{"compound": "ZnGa2Se4", "space_group": "P-42m", "method": "HSE06", "E_f [eV/atom]": -0.77}
{"compound": "ZrRu2Si2", "space_group": "I4/mmm", "method": "PBEsol", "E_f [eV/atom]": -0.81}
{"compound": "Rh2PtAl4", "space_group": "R-3m", "method": "MS2", "remark": "doubtful: it includes the strain energy of another functional's geometry", "E_f [eV/atom]": -0.92}
{"compound": "Fe3Ge", "space_group": "Fm-3m", "method": "r2SCAN", "remark": "doubtful: it includes the strain energy of another functional's geometry", "E_f [eV/atom]": 0.00}
{"compound": "Mg2ScN", "space_group": "R-3m", "method": "HSE06", "E_f [eV/atom]": -0.30}
{"compound": "HfZrNi2Si2Ge2", "space_group": "Pmm2", "system": "1:1 superlattice", "method": "LDA", "remark": "doubtful: it includes the strain energy of another functional's geometry", "E_f [eV/atom]": -0.67}
{"compound": "UCo4Sn", "space_group": "F-43m", "method": "PET-OMat-S (machine-learned potential)", "E_f [eV/atom]": -0.13}
{"compound": "Cu2Sn", "space_group": "Pnma", "method": "r2SCAN", "remark": "doubtful: it includes the strain energy of another functional's geometry", "E_f [eV/atom]": 0.13}
{"compound": "CVMo", "space_group": "P3m1", "system": "3 + 3 superlattice", "method": "r2SCAN", "E_f [eV/atom]": -0.35}
{"compound": "Sn2Ge2SPoTe2", "space_group": "Cmm2", "system": "2:2 superlattice", "method": "PET-MAD-S 1.6 (machine-learned potential)", "E_f [eV/atom]": -0.11}
{"compound": "Co2ZrGe2", "space_group": "I4/mmm", "method": "r2SCAN", "E_f [eV/atom]": -0.45}
{"compound": "AgCu2I2Br2", "space_group": "Cmm2", "system": "1:1 superlattice", "method": "LDA", "remark": "doubtful: it includes the strain energy of another functional's geometry", "E_f [eV/atom]": -0.45}
{"compound": "PdAu2Se", "space_group": "Cmcm", "method": "PET-OMAD-S (machine-learned potential)", "E_f [eV/atom]": 0.01}
{"compound": "BaSrCaMgCd2Sb2As2", "space_group": "Cm", "system": "1 + 1 superlattice", "method": "PBEsol+D3", "remark": "doubtful: it includes the strain energy of another functional's geometry", "E_f [eV/atom]": -0.79}
{"compound": "Nb3S", "space_group": "Pm-3n", "method": "HSE06", "E_f [eV/atom]": -0.25}
{"compound": "HfTiZnN", "space_group": "P2/m", "system": "1:1 superlattice", "method": "MS0", "remark": "doubtful: it includes the strain energy of another functional's geometry", "E_f [eV/atom]": -1.01}